Simulation summary

## wurtzite AlN, Sb-for-N substitution (Sb(N)), charge +1, spin 1/2, about C3v symmetry, nucleus: Al with 4 N at 1.88 to 1.89 Å, 4.56 Å from the atom with the most spin, mean of 6 alike
r²SCAN on HSE06 geometries results
e²qQ/h of ²⁷Al: 0.88 MHz
∫(ρ↑ − ρ↓) dV over the atom's Voronoi cell: 0.002 electrons